DFT results

a-Al$_2$O$_3$ (7.2 OH/nm²), reaction [C2H5S2]* + MoO2Cl2 → Cl* + [C2H5S2]MoO2Cl at a full inhibitor layer of 1,2-ethanedithiol (bound by ethanedithiol + OH* → C2H5S2* + H2O; 2.7 per nm²), 1.11 nm² cell, gas at 10 Pa | transition-state theory on rev-vdW-DF2//r2SCAN+rVV10 (remark: not checked against measurements; in the adsorbed product the ligand only bridges to the surface; one patch of a glass that a learned potential made; the separated products may be too high; the slab has a lower form; with estimated vibrations) | Arrhenius activation energy for desorption of the gaseous product at 400 °C: 0.98 eV | base-10 logarithm of the product desorption rate constant in s⁻¹ at 400 °C: 12.7
Ru(0001) surface with a 1/4 ML p(2×2) oxygen adlayer in hcp hollow sites, C atom (in C3H9Si; bonded to 3 H and Si; one of 3 alike) of reacted SiHMe3 (split into C3H9Si (on O) and H (on Ru)), coverage 0.99 per nm² | RPBE ΔSCF on r2SCAN+rVV10 geometries (remark: not checked against measurements; other products may be lower; the hole is probably overscreened in this small cell) | core-level C 1s binding-energy shift (relative to C bonded to 3 H and Si in gaseous SiHMe3, after adding the adsorbate-free surface's work function): -0.65 eV
gas-phase reaction Cu(dmap)2 → CuH(dmap) + CH3N(CH3)CH2C(CH3)O, dmap: 1-dimethylamino-2-propoxide | RPBE//PBE0-D3(BJ) (remark: not checked against measurements) | reaction enthalpy at 298 K: 109.0 kJ/mol
a-SiO$_2$ (4.1 OH/nm²), reaction O-H* + SiH3(NiPr2) → O-SiH2(NiPr2)* + H2 (first ligand exchange), 1.45 nm² cell | RPBE//r2SCAN+rVV10 (remark: r2SCAN+rVV10 missed its lab check on barriers; includes a rearrangement after desorption; one patch of a glass that a learned potential made) | effective barrier with desorption included (largest climb from any state to a later one along the reaction path): 1.71 eV
CH3CH(CH3)CH3 adsorbed on Al/Ni-terminated NiAl(110) | rev-vdW-DF2 | length of the C–C bond in the adsorbed state: 1.53 Å
gaseous SiFCl3, name: trichlorofluorosilane | binary-encounter-Bethe (BEB) theory on Hartree-Fock orbitals with an ωB97M-V threshold (remark: not checked against measurements) | total electron ionization cross section at 200 eV: 9.10 Å² | total electron ionization cross section at 500 eV: 5.39 Å² | total electron ionization cross section at 1000 eV: 3.27 Å²
bare TiN(100), surface Ti atom (bonded to 5 N, and to O of the adsorbate; 0.1 Å below the adsorbate-free surface's top heavy atom; one of 2 alike) beside intact adsorbed MeSO3H, coverage 0.86 per nm² | r2SCAN ΔSCF on r2SCAN+rVV10 geometries (remark: its lab check passed, but had no case like this; at best metastable, as a reacted form is lower) | XPS chemical shift of Ti 2p3/2 from the substrate component: 0.06 eV | Ti 2p3/2 initial-state shift vs. the substrate line: 0.13 eV | Ti 2p3/2 core-level shift from the substrate line (final-state part only): -0.07 eV
ferroelectric orthorhombic hafnium oxide, Si$_{Hf}$, charge -1, spin 1/2, about C1 symmetry, nucleus: O with 3 Hf at 2.07 to 2.19 Å, 2.55 Å from the atom with the most spin | PBEsol on HSE06 geometries (remark: the electron may be partly the host's own) | ¹⁷O hyperfine coupling (A$_{xx}$ + A$_{yy}$ + A$_{zz}$)/3: -23.0 MHz | electron–nuclear dipolar coupling constant T for ¹⁷O (A∥ = A$_{iso}$ + 2T): -3.25 MHz | C$_Q$(¹⁷O): 1.18 MHz | site spin magnetisation (Voronoi-cell integration): 0.035 electrons
amorphous InGaZnO4 (cooled at 270 K/ps), O atom (bonded to 3 In and 1 Zn at 2.03 to 2.19 Å), defect-free, quenched sample 7 | r2SCAN with semicore states (remark: such values missed their lab check; a learned potential made the glass) | ¹⁷O quadrupole coupling constant (C_Q): -1.69 MHz
bare Pnma-NiSi(010) (shortest cell edge along b), Cl atom (bonded to Al, and to Si of the surface) of intact adsorbed AlCl3, coverage 0.89 per nm² | r2SCAN on r2SCAN+rVV10 geometries (remark: the thin slab distorts; the surface is metastable, as it has a lower form) | Bader charge on Cl in the ground state: -0.80 e | final-state Bader charge of Cl, including the core-hole charge: -0.13 e | adsorbate Bader electron gain in the core-hole state (overstates charge transfer): 0.45
6-atom Cu cluster on the Co(0001) surface, unreacted with the surface | RPBE (remark: the same calculation in r2SCAN+rVV10 missed its lab check) | energy of the heaped or upright form less the flat-lying form: 0.46 eV
amorphous In-Ga mixed oxide with a molar In-to-Ga ratio of 2:1, In atom (bonded to 6 O; 3.98 Å from the defect) at an O vacancy holding one H (charge +1; as H on metal; the missing O was bonded to 3 In and 1 Ga; nearest metals In at 2.1 Å, Ga at 2.1 Å, In at 2.4 Å, In at 2.6 Å and In at 3.3 Å) | LAK on r2SCAN geometries (remark: such values missed their lab check, which had only other elements; a learned potential made the glass) | C_Q(¹¹⁵In): -79 MHz
gaseous Zr(OEt)4, name: tetraethoxozirconium | ωB97M-V without VV10//ωB97X-D3(BJ) | dipole moment: 0.08 D
rearranged fluorinated wurtzite ZnO(10-10) with surface F, after 3.0 O/nm² are each replaced by 2 F, 1.34 nm² cell | HSE06//r2SCAN+rVV10 (remark: a rebuilt layer, which a real surface needn't reach) | valence band maximum of the slab's upper half relative to vacuum: -8.75 eV | local LUMO energy in the slab's upper half (vacuum level as zero): -5.42 eV
Ag–Cl bond cleavage on electron attachment to gas-phase AgCl giving Cl⁻ and neutral Ag | B2GP-PLYP-D3(BJ)//ωB97X-D3(BJ) (remark: not checked against measurements) | thermochemical threshold at 0 K: -0.43 eV
clean monoclinic WO$_3$(001) surface, etch step HCl(g) → Cl (on 1 W) + H (on 1 O) (HCl splitting its H-Cl bond, starting over W and O), 1.08 nm² cell | RPBE//r2SCAN+rVV10 (remark: not checked against measurements) | binding energy of the reactant on the surface before reaction (negative if bound): 0.07 eV | reaction energy from the separated reactants to the product: 0.27 eV
porous organosilicate glass (SiCOH) with two methyl groups to three Si (modelled as Si27C18O45H54), one N2 molecule, at one cell's lowest site, centred 2.84 Å from the nearest atom of the undisturbed glass, closest contact N to H 2.73 Å | r2SCAN on r2SCAN+rVV10 geometries (remark: not checked against measurements; the glass is a bond-switching model) | incorporation energy relative to the isolated gas species (negative if bound): -0.04 eV
bare Ir(111) surface, MoOCl4 adsorbed, 1.02 nm² cell | r2SCAN+rVV10 (remark: a lower, reacted state exists; the adsorbed molecule has a nearly broken bond) | shortest distance from the molecule's Mo to the surface's Ir: 2.49 Å | shortest distance from the molecule's Cl to the surface's Ir: 2.36 Å | shortest distance from the molecule's O to the surface's Ir: 2.05 Å | maximum relative elongation of the molecule's Mo–Cl bonds on adsorption: 23 % | total Bader charge of the adsorbed molecule: -0.67 e
c-silicon, C$_{Si}$–Cu$_{i}$ complex, net spin 0 μB at charge +1 and 1 μB at charge 0 | DFT (r2SCAN) (remark: one charge is never the lowest (negative U); the pair isn't bound at some charges; such values missed their lab check) | full width at half maximum of the emission band at 0 K for electron capture at charge +1: 0.06 eV | emission FWHM at 0 K for hole capture in charge state 0: 0.07 eV
Br adlayer on the Si-terminated Mo$_3$Si(110) surface, 1.35 nm² cell | rev-vdW-DF2 (remark: not checked against measurements; the surface itself rearranges; lies above a mixture of thinner and denser layers in rev-vdW-DF2) | E$_f$ per adsorbate at 9.6 nm⁻² (average, referenced to Br$_2$(g)): -1.32 eV
carbon (C) in Fd-3m, (111) surface plane, 18.5 Å slab, cut between atomic planes 1.54 Å apart, reconstructed in a cell of 2.52 × 4.36 Å, for the C atom 0.70 Å below the outermost atom | DFT (r2SCAN) | Bader charge: 0.03 e | nearest-neighbour C-C distance: 1.542 Å | local magnetic moment: 0.01 μB
w-AlN with 12.5% Si and 4.17% compensating vacancies on the cation sublattice, stress-free, one quasi-random Al40Si6N48 cell | r2SCAN+rVV10 | volume per cation site: 20.42 Å3 | c/a axial ratio: 1.602 | average internal structural parameter u: 0.3822
amorphous In-Zn mixed oxide with a molar In-to-Zn ratio of 2:1, In atom (neighbours O at 2.06, 2.15, 2.17, 2.37 and 2.44 Å; H at 1.81 Å; nearest metal Zn at 3.13 Å; 1.81 Å from the defect) at an O vacancy holding two H (charge 0; as two H on metals; the missing O was bonded to 4 In; nearest metals In at 2.1 Å, In at 2.2 Å, In at 2.7 Å, In at 3.0 Å and In at 3.5 Å) | HSE06 ΔSCF on r2SCAN geometries (remark: not checked against measurements; a learned potential made the glass; the structure isn't a minimum in HSE06) | In 3d core-level binding energy shift relative to the In average in the defect-free film: -0.45 eV
A15 Mo3Al in Pm-3n, averaged over orientations, single crystal with fully diffuse surfaces | RPBE + a Boltzmann size-effect model (remark: not checked against measurements; its bulk resistivity comes from a calculation that missed its lab check) | 295 K resistivity of a square nanowire, 5 nm × 5 nm cross-section: 51.3 micro-ohm cm | 295 K resistivity of a square nanowire, 10 nm × 10 nm cross-section: 36.7 micro-ohm cm | 295 K resistivity of a square nanowire, 20 nm × 20 nm cross-section: 29.5 micro-ohm cm | 295 K resistivity of a square nanowire, 50 nm × 50 nm cross-section: 25.5 micro-ohm cm